Computed values

Formula	System	Method	Remark	Result
hexagonal BN	C-O pair (C_N–O_N), at the measured lattice, charge 0, atom: C with 3 B at 1.43 to 1.48 Å, part of the defect	HSE06 ΔSCF on r²SCAN geometries	such values missed their lab check	C 1s core-level binding energy shift relative to substitutional C on the N site in charge state -1 1.37 eV
baddeleyite-type HfO2	Sc-Cu pair (Sc_Hf–Cu_i), ground-state structure at each charge state q	HSE06 hybrid DFT	not checked against measurements	hydrostatic strain-induced shift in formation energy for charge state q = 0 at ΔV/V = -1.5% 100 meV; hydrostatic strain-induced shift in formation energy for charge state q = 0 at ΔV/V = +1.5% -106 meV; change in defect formation energy at -2% biaxial strain in the (001) plane for charge state 0 166 meV; change in defect formation energy at +2% biaxial strain in the (001) plane for charge state 0 -199 meV; ΔE^f (q = 0, σ ∥ [100], ε = -1%) 47 meV; ΔE^f (q = 0, σ ∥ [100], ε = +1%) -46 meV